orthorhombic Ba(OH)2·H2O (space group Pmn2_1) | r²SCAN+rVV10 | formation enthalpy: -1.6 eV/atom [experiment: Ba(OH)2(H2O) (phase not stated): formation enthalpy = -299 kcal/mol (298 K)]
rhombohedral La2Co17 (space group R-3m), transition: Curie | PBE force theorem, Monte Carlo | Curie temperature from the magnetic force theorem: 1181 K